Calculated properties

1. gas-phase reaction Zr(MeCp)2Me(OMe) + NH3 → Zr(MeCp)2(NH2)(OMe) + CH4: r²SCAN-D4//PBE0-D3(BJ) (remark: not checked against measurements; the barrier from the reactants' complex may be much higher) apparent enthalpy barrier of the single step at 298 K, relative to infinitely separated reactants 75.1 kJ/mol
2. gas-phase reaction Ti(iBu)(NMe2)3 → TiH(NMe2)3 + Me2C=CH2: ωB97M(2)//PBE0-D3(BJ) (remark: not checked against measurements) HTS − H_reactants at 298 K, single step 135.9 kJ/mol
3. protonolysis reaction MoF6 + HN(CH3)2 → Mo(N(CH3)2)F5 + HF in the gas phase: PBE0-D3(BJ)//ωB97X-D3(BJ) (remark: the same calculation in ωB97M-V missed its lab check on activation energies) enthalpy of the singlet transition state relative to the separated reactants at 298 K 45.6 kJ/mol
4. gas-phase reaction AlH2(iPr-amd) → AlH2(CH3) + CH3CH(CH3)NC(CH3)NCHCH3, iPr-amd: N,N'-diisopropylacetamidinate: CCSD(T)//PBE0-D3(BJ) (remark: the same calculation in ωB97M-V missed its lab check on main-group barriers; the saddle lies below the separated products; a bond opens before this saddle, over an unknown barrier) transition-state enthalpy relative to reactants at 298 K, one step 228.6 kJ/mol
5. gas-phase reaction Hf(CH3)2Cp2 + Si(OH)2(OSiH3)2 → Hf(OSi(OH)(OSiH3)2)(CH3)Cp2 + CH4, second reactant: a molecular model of a geminal silanol; surface modeled: silica: ωB97M-V//ωB97X-D3(BJ) (remark: not checked against measurements) enthalpy of the singlet transition state relative to the separated reactants at 298 K 1.7 kJ/mol
6. gas-phase silylation Ru(Me-amd)2(CO)2 + Si2H6 → Ru(Me-amd)(SiH3)(CO)2 + SiH3N(C(CH3)(NCH3))(CH3), Me-amd: N,N'-dimethylacetamidinate: PW6B95-D3(BJ)//ωB97X-D3(BJ) (remark: not checked against measurements) enthalpy of the singlet transition state relative to the separated reactants at 298 K 90.5 kJ/mol
7. the gas-phase reaction GaCl2(NHiPr) → GaCl2(NH2) + propene: ωB97M(2)//PBE0-D3(BJ) (remark: not checked against measurements; the program warned about an electronic state) HTS − H_reactants at 298 K, single step 324.1 kJ/mol
8. gas-phase abstraction Ni(tmeda)Cl2 + H → Ni(tmeda)Cl + HCl, tmeda: tetramethylethylenediamine: PW6B95-D3(BJ)//ωB97X-D3(BJ) (remark: the same calculation in ωB97M-V missed its lab check on activation energies) doublet TS enthalpy relative to isolated reactants (T = 298 K) -79.7 kJ/mol
9. vapor-phase abstraction reaction of RhCl3 with hydrogen atoms producing RhCl2 and HCl: CCSD(T)//ωB97X-D3(BJ) (remark: the same calculation in ωB97M-V missed its lab check on activation energies; a ground state's spin is unsure; a large T1 diagnostic; its basis overbinds saddles with such heavy atoms, so the barrier is probably too low) doublet TS enthalpy relative to isolated reactants (T = 298 K) -209.6 kJ/mol
10. gas-phase reaction EtCpH → cyclo[C(CHCH3)CHCHCHCH] + H2, EtCpH: 1-ethylcyclopentadiene: ωB97M(2)//PBE0-D3(BJ) (remark: the same calculation in ωB97M-V missed its lab check on main-group barriers) transition-state enthalpy relative to reactants at 298 K, one step 410.5 kJ/mol
11. gas-phase reaction CH3C(CH3)C(CH3)CH3 → dmbd + H2, dmbd: 2,3-dimethylbutadiene: rev-vdW-DF2//PBE0-D3(BJ) (remark: the same calculation in ωB97M-V missed its lab check on main-group barriers) transition-state enthalpy relative to reactants at 298 K, one step 218.2 kJ/mol
12. gas-phase reaction HfCl4 + Si(OH)(OSiH3)3 → Hf(OH)Cl3 + SiCl(OSiH3)3, second reactant: a molecular model of a lone silanol; surface modeled: silica: r²SCAN-D4//ωB97X-D3(BJ) (remark: not checked against measurements; the saddle lies below the separated products; another of the model's groups binds in the highest saddle, which may lie too low) enthalpy of the singlet transition state relative to the separated reactants at 298 K 19.1 kJ/mol
13. gas-phase reaction SiI3N(CH3)2 → SiIN(CH3)2 + I2: r²SCAN-D4//PBE0-D3(BJ) (remark: the same calculation in ωB97M-V missed its lab check on main-group barriers; the saddle lies below the separated products; the program warned about an electronic state) transition-state enthalpy relative to reactants at 298 K, one step 235.1 kJ/mol
14. gas-phase reaction Si(OMe)4 + HF → SiF(OMe)3 + MeOH: ωB97M-V//PBE0-D3(BJ) (remark: not checked against measurements; the barrier from the reactants' complex may be much higher) apparent enthalpy barrier of the single step at 298 K, relative to infinitely separated reactants 50.4 kJ/mol, one-step Gibbs activation energy at 298 K and 1 bar with respect to the free reactants 96 kJ/mol, one-step Gibbs activation energy at 500 K and 1 bar with respect to the free reactants 125 kJ/mol, one-step Gibbs activation energy at 700 K and 1 bar with respect to the free reactants 155 kJ/mol
15. gas-phase reaction SnH3(NEt2) → SnH2 + HNEt2: ωB97M-V//PBE0-D3(BJ) (remark: not checked against measurements) HTS − H_reactants at 298 K, single step 188.9 kJ/mol, ΔG^‡ for one step at 298 K, 1 bar 190 kJ/mol, ΔG^‡ for one step at 500 K, 1 bar 190 kJ/mol, ΔG^‡ for one step at 700 K, 1 bar 190 kJ/mol
16. gas-phase reaction Ru(cymene) + Si(OH)(NH2)3 → RuH(OSi(NH2)3)(cymene), second reactant: a molecular model of a silanol on nitride; surface modeled: silicon nitride; cymene: p-cymene: ωB97M-V//ωB97X-D3(BJ) (ωB97X-V for some structures) (remark: not checked against measurements; another of the model's groups binds in the highest saddle, which may lie too low) Δ‡H at 298 K (triplet PES, referenced to separated reactants) -6.9 kJ/mol
17. gas-phase reaction Al(CH3CH(CH2)CH3)2(EtCp) → Al(CH3CH(CH2)CH3)(EtCp)(CH3) + CH3CHCH2: RPBE//PBE0-D3(BJ) (remark: the same calculation in ωB97M-V missed its lab check on main-group barriers; a bond opens before this saddle, over an unknown barrier) transition-state enthalpy relative to reactants at 298 K, one step 153.3 kJ/mol
18. the gas-phase reaction CH3CHNH → CH3CN + H2: RPBE//PBE0-D3(BJ) (remark: the same calculation in ωB97M-V missed its lab check on main-group barriers) transition-state enthalpy relative to reactants at 298 K, one step 350.4 kJ/mol
19. the gas-phase reaction TaCl4(NHEt) → TaCl4(NH2) + C2H4: ωB97M-V//PBE0-D3(BJ) in PySCF (remark: not checked against measurements) HTS − H_reactants at 298 K, single step 273.9 kJ/mol
20. gas-phase reaction GeEtCl3 → GeHCl3 + C2H4: r²SCAN-D4//PBE0-D3(BJ) (remark: not checked against measurements) HTS − H_reactants at 298 K, single step 345.8 kJ/mol
21. the gas-phase reaction TaCl4(NHMe) → TaHCl4 + HN=CH2: PBE0-D3(BJ) (remark: not checked against measurements; the saddle lies below the separated products) HTS − H_reactants at 298 K, single step 189.2 kJ/mol, ΔS‡ (298 K, 1 bar), one step -16 J/(mol K)
22. gas-phase reaction SiH3(NiPr2) + NH3 → SiH2(NH2)(NiPr2) + H2: ωB97M(2)//PBE0-D3(BJ) (remark: not checked against measurements; the barrier from the reactants' complex may be much higher) apparent enthalpy barrier of the single step at 298 K, relative to infinitely separated reactants 157.6 kJ/mol
23. gas-phase reaction P(NHMe)3 → PH(NHMe)2 + HN=CH2: PBE0-D3(BJ) (remark: not checked against measurements) HTS − H_reactants at 298 K, single step 258.6 kJ/mol, ΔS‡ (298 K, 1 bar), one step -7 J/(mol K)
24. gas-phase reaction Te(SiMe3)2 + H2O → Te(SiMe3)(OH) + SiHMe3: PBE0-D3(BJ) (remark: not checked against measurements; the barrier from the reactants' complex may be much higher) apparent enthalpy barrier of the single step at 298 K, relative to infinitely separated reactants 294.6 kJ/mol, entropy change from separated reactants to the transition state of one step (298 K, 1 bar) -131 J/(mol K)
25. gas-phase reaction Ge2H6 + HF → GeH3F + GeH4: ωB97M(2)//PBE0-D3(BJ) (remark: not checked against measurements; the barrier from the reactants' complex may be much higher) apparent enthalpy barrier of the single step at 298 K, relative to infinitely separated reactants 185.2 kJ/mol
26. vapor-phase oxidative addition (OA) step RhCl(CO) + CH3CH2I → Rh(C2H5)ClI(CO): r²SCAN-D4//ωB97X-D3(BJ) (remark: the same calculation in ωB97M-V missed its lab check on activation energies; backside and radical paths weren't searched) enthalpy of the singlet transition state relative to the separated reactants at 298 K -71.6 kJ/mol
27. the gas-phase insertion SiBr4 + SiH2 → SiH2BrSiBr3: ωB97M-V//ωB97X-D3(BJ) (remark: this method missed its lab check on activation energies) enthalpy of the singlet transition state relative to the separated reactants at 298 K -14.0 kJ/mol
28. the gas-phase protolysis MoCl5 + H2O2 → Mo(OOH)Cl4 + HCl: r²SCAN-D4//ωB97X-D3(BJ) (remark: the same calculation in ωB97M-V missed its lab check on activation energies) doublet TS enthalpy relative to isolated reactants (T = 298 K) -6.1 kJ/mol
29. gas-phase reaction Sr(iPr-amd)2 + H2O → Sr(OH)(iPr-amd) + HiPr-amd, iPr-amd: N,N'-diisopropylacetamidinato: PBE0-D3(BJ) (remark: not checked against measurements; the saddle lies below the separated products; the reactants first form a complex; the barrier from the reactants' complex may be much higher) apparent enthalpy barrier of the single step at 298 K, relative to infinitely separated reactants -78.0 kJ/mol, entropy change from separated reactants to the transition state of one step (298 K, 1 bar) -166 J/(mol K)
30. the gas-phase reaction Mo(CH2CHCH2)4 → Mo(CH2CHCH2)2(CH2CHCH) + CH3CHCH2: ωB97M-V//PBE0-D3(BJ) (remark: this method missed its lab check on main-group barriers) transition-state enthalpy relative to reactants at 298 K, one step 231.0 kJ/mol
31. the gas-phase abstraction SiHCl3 + CH3 → SiCl3 + CH4: r²SCAN-D4//ωB97X-D3(BJ) (remark: the same calculation in ωB97M-V missed its lab check on activation energies) doublet TS enthalpy relative to isolated reactants (T = 298 K) 10.4 kJ/mol
32. the gas-phase reaction SnH3(NH2) → SnH2 + NH3: ωB97M-V//PBE0-D3(BJ) (remark: not checked against measurements) HTS − H_reactants at 298 K, single step 209.1 kJ/mol, ΔG^‡ for one step at 298 K, 1 bar 208 kJ/mol, ΔG^‡ for one step at 500 K, 1 bar 208 kJ/mol, ΔG^‡ for one step at 700 K, 1 bar 208 kJ/mol